Simulation summary

Crystal, Space group, System, Theory, Remark, Result
radium gold chloride (RaAu2Cl6), "Immm, no. 71", -, PET-MAD-S 1.6 (machine-learned potential), -, average volume per atom 28.1 Å³ per atom
vanadium molybdenum nitride (VMoN), "Imma, no. 74", -, WC, -, density of states within about 0.2 eV of the Fermi energy 0.507 states/eV per atom
NaHS, "I4/m, no. 87", +1.2% biaxial strain in the (001) plane, PBE0, -, theoretical energy gap 4.63 eV
Sr3GeO, "Imma, no. 74", on the lattice of Ba3GeO, GGA-PBEsol, without LO-TO splitting, highest Γ-point phonon frequency 245 cm^-1